DFT results

- MgPd2Cu (Fm-3m), (110) surface, 4.3 Å film: MACE-MPA-0 (machine-learned potential) surface energy γ 1.11 J m-2
- MgV5Ru6 (Immm), (001) surface, 6.3 Å film: r²SCAN+rVV10 (remark: doubtful: it includes the strain energy of another functional's geometry) surface energy γ 3.25 J m-2
- GaGeLaZn2 (Imm2), (1 0 0) facet, 8.5 Å slab: PET-MAD-S 1.6 (machine-learned potential) surface energy γ 1.02 J m-2
- As3Ti5 (P6_3/mcm), neutral As monovacancy, 32-atom host supercell, Ti-rich regime: PBEsol ΔEf 1.27 eV
- Pd5Ti3 (P4/mmm): PBEsol density of states N(E) averaged over approximately EF ± 0.4 eV 0.767 states/eV per atom
- Au5Ga2Zn2 (C2/m), (1 1 0) facet, 7.8 Å slab: HSEsol (remark: doubtful: it includes the strain energy of another functional's geometry) surface energy γ 0.70 J m-2
- titanium orthosilicate (TiSiO4) (P-42_1m), (0 0 1) facet, 17.1 Å slab: r²SCAN electron affinity (EA) 3.16 eV
- VNi2Ge (P21/m), (010) surface, 3.8 Å film: PBEsol work function 4.66 eV